DFT results

formula & case & theory & result \\
\hline
2H-aluminum nitride & lithium–calcium complex (Li_Al–Ca_Al), charge state 0, total spin 1/2, approximate point group C1 & DD-PBE0 on HSE06 geometries & total spin population on the Al atoms 0.04 electrons; total spin population on the Ca atoms 0.01 electrons; total spin population on the Li atoms 0.05 electrons; total spin population on the N atoms 0.90 electrons \\
α-aluminum oxide & gallium–carbon complex (Ga_Al–C_Al), charge state +2, total spin 1/2, approximate point group C1 & r2SCAN on HSE06 geometries & total spin population on the Al atoms -0.02 electrons; total spin population on the C atoms 0.00 electrons; total spin population on the Ga atoms 0.00 electrons; total spin population on the O atoms 1.02 electrons \\